* C<sub>3</sub>PZr<sub>4</sub>(11-20) slab (space group R-3m), 6.7 Å thick: vdW-DF-cx DOS near E<sub>F</sub> (about ±0.2 eV) 0.406 states/eV per atom
* CoGaMnRu (space group F-43m): HISS total magnetic moment per atom 1.32 μ_B/atom
* Ba3Rh (space group Cmcm), (100) surface, 10.6 Å film: HSE06 work function φ 2.32 eV
* Co<sub>4</sub>InPb<sub>3</sub>Sn<sub>4</sub> (space group Amm2): HSE06 (remark: doubtful: it includes the strain energy of another functional's geometry) enthalpy of mixing ΔH<sub>mix</sub> from the P4/mbm end members CoInSn and CoSnPb -2.064 meV atom⁻¹